## monoclinic Bi3AsS3Te3 (space group #6)
r2SCAN+D3(BJ) results
calculated density: 6.751 g cm⁻³
mean NN distance: 2.818 Å
lattice parameter along the a axis: 7.126 Å
unit-cell parameter b: 4.085 Å
cell length c: 10.29 Å
angle between the a and c axes of the conventional cell: 104.3 °